ordered Ga$_{0.75}$Al$_{0.25}$Sb (R3m) by LAK -> calculated minimum direct band gap 0.841 eV
A-lanthana by PBE0@PBE (remark: doubtful: the step to a band edge, which was taken from another method's bands, may not hold here) -> calculated minimum direct band gap 6.574 eV; vs experiment: La2O3 (C-form, Ia-3): optical gap = 5.6 eV (film, onset of strong absorption, UV absorption edge)
10H-silicon carbide (P3m1), -2% axial strain in the [0001] direction by rev-vdW-DF2 -> calculated minimum direct band gap 3.210 eV; vs experiment: unstrained SiC (3C, F-43m): smallest direct gap = 6.0 eV (298 K)
ordered AlP$_{0.4}$As$_{0.6}$ (R3m), (0001) biaxial strain, ε = +1% by PBE0 -> calculated minimum direct band gap 3.367 eV
GeO$_4$Ti (Cmmm), constrained to the GeSiO$_4$ lattice by HSE03 -> calculated minimum direct band gap 2.874 eV
Sb6STe8, sheet, +1.6% biaxial strain in its plane by HSE03 -> calculated minimum direct band gap 0.970 eV
K$_2$Li$_2$Se$_3$Te (P3m1), pressure: 0.5 GPa by GLLB-SC -> calculated minimum direct band gap 1.495 eV
BInN$_6$Sc$_4$ (P3m1) by GGA-PBEsol -> calculated minimum direct band gap 0.991 eV
calcium barium zirconium oxide (CaBaZr$_2$O$_6$) (P4/mmm) by PBE0@PBE -> calculated minimum direct band gap 6.156 eV
zirconium oxysulfide (F$\bar{4}$3m) by r²SCAN -> calculated minimum direct band gap 1.924 eV
strontium aluminum hafnium oxide (SrAl$_2$HfO$_6$) (P4/mmm) by HSE06@PBE -> calculated minimum direct band gap 4.656 eV
PtSe$_2$Te$_2$Zr, 2D sheet by GGA-PBEsol -> calculated minimum direct band gap 0.612 eV
cesium lead trichloride (R3m), (0001) biaxial strain, ε = -1% by AM05 -> calculated minimum direct band gap 1.944 eV
HI$_2$Rb$_3$ (P4/mmm) by HSE06@PBE -> calculated minimum direct band gap 4.245 eV
HfSSe, 2D sheet by WC -> calculated minimum direct band gap 1.562 eV
WMo3S4Te4 (Pm), +1.5% biaxial strain in the (001) plane by rev-vdW-DF2 -> calculated minimum direct band gap 1.104 eV